Calculated properties

At the r2SCAN level, HfTi3 in R-3m shows a magnetic moment of 0.0 μB per atom.